Calculated properties

Q: What does MACE-MPA-0 (machine-learned potential) give for AuPt2Zn in I-4m2 (-2% biaxial strain in the (001) plane) (remark: without LO-TO splitting)?
A: The highest zone-center phonon frequency is 157 cm-1.

Task: estimate the HSE06 result for Au5Y in P-62m (remark: without LO-TO splitting).
Answer: highest zone-center phonon frequency 173 cm-1

Task: estimate the r2SCAN result for Cs3NaAuI2Cl in Pm (remark: without LO-TO splitting).
Answer: highest zone-center phonon frequency 145 cm-1

Task: estimate the r2SCAN result for L12 Pd3Ti in Pm-3m (remark: without LO-TO splitting).
Answer: highest zone-center phonon frequency 214 cm-1